formula; space group; method; remark; highest zone-center phonon frequency [cm⁻¹]
MoTa4Ti; C2/m; DFT-PBEsol; without LO-TO splitting; 239
ordered Ti0.5Zr0.5C; R-3m; DFT-r2SCAN; without LO-TO splitting; 696
Gd2AsO2; I4/mmm; SevenNet-l3i5 (machine-learned potential); without LO-TO splitting; 522
AlGa6LaN8; P-42m; DFT-PBEsol; without LO-TO splitting; 717